[DFT-r2SCAN] monoclinic Pu2NaK3O6 (No. 15): magnitude of the Pu spin magnetic moment with spin-orbit coupling = 3.44 Bohr magnetons, net μ_spin (SOC) = 7.71 μB per formula unit
[DFT-r2SCAN] La4Mg3Co (P4/mmm): ρ × λ (worst axis) = 45.7 ×10⁻¹⁶ Ω m², current spin polarisation P = 26 %
[r2SCAN+rVV10] monoclinic C10H12S3 (No. 12): number of electrons in occupied 2p states per C atom = 3.1, number of electrons in occupied 1s states per H atom = 0.7, VBM-referenced center of mass of the occupied H 1s partial DOS = -5.33 eV, number of electrons in occupied 3p states per S atom = 4.1, VBM-referenced center of mass of the occupied S 3p partial DOS = -3.15 eV
[r2SCAN+rVV10] monoclinic Np2UK2S6 (No. 12): electron effective mass me* along the a direction = 1.6 m_e, electron effective mass along the b axis = 2.4 m_e, effective electron mass along c* = 38 m_e
[r2SCAN+U] tetragonal Mn2Rb3Cl2F5 (No. 139): calculated smallest valence-to-conduction band separation at the same k-point = 4.81 eV
[DFT-r2SCAN] rhombohedral ReEu6O12 (No. 148): average Bader charge of Eu = 2.00 e, average Bader charge of Re = 3.10 e, average Bader charge of O = -1.26 e
[DFT-r2SCAN] tetragonal CuEuSeF (No. 129): Cu quadrupolar coupling constant CQ (absolute value) = 0.561 MHz, highest pure quadrupole resonance frequency of copper = 0.281 MHz, EFG Vzz (Se) = 1.23 ×10²¹ V/m², Se-site field-gradient asymmetry parameter = 0.00, EFG Vzz (F) = 1.02 ×10²¹ V/m², F-site field-gradient asymmetry parameter = 0.00
[DFT-r2SCAN] Hf6CoRu5 (Immm): density of states at the Fermi level with spin-orbit coupling = 0.35 per eV per atom, atomization energy per atom with SOC = 6.72 eV atom⁻¹